B3LYP-D4/C-PCM run on intermediate in the aqueous oxidation of the Si-Si bond of Si(OH)-Si across the dimer of a nine-atom cage cut from Si(100) and capped with H (a cluster model of silicon) by H2O2, 3 further explicit waters, etchant at 1 mol/L, multistep oxidation; at this point: adduct finished: d(Si–Si) for the bond to the leaving group = 2.401 Å
B3LYP-D4/C-PCM run on first transition state in the aqueous cleavage of the Si-Si bond of Si(OH)3-SiH3 (a cluster model of silicon) by HF with H3O⁺, 3 further explicit waters, etchant at 1 mol/L, its parts already together, associative path; at this point: Si-F forms and H transfer finished: d(Si–Si) for the bond to the leaving group = 2.336 Å, magnitude of the imaginary frequency ν‡ = 157 cm^-1, forming Si–F bond distance = 2.111 Å, attack angle relative to the bond to the leaving group = 80 °